First-principles data

- zinc-blende AlP, C substituting for P (C(P)), q = -1, defect density 1×10²⁰ cm⁻³, without phonon-carrier scattering: PBEsol (partly with r²SCAN force constants) + T-matrix and Boltzmann transport (remark: the same calculation in r2SCAN missed its lab check on dopants that give free carriers) average phonon-defect scattering rate at 1 THz due to the mass difference only 0.020 ns⁻¹, average phonon-defect scattering rate at 1.5 THz due to the mass difference only 0.11 ns⁻¹, average phonon-defect scattering rate at 2 THz due to the mass difference only 0.37 ns⁻¹, average phonon-defect scattering rate at 3 THz due to the mass difference only 3.0 ns⁻¹, average phonon-defect scattering rate at 4 THz due to the mass difference only 13 ns⁻¹, average phonon-defect scattering rate at 6 THz due to the mass difference only 34 ns⁻¹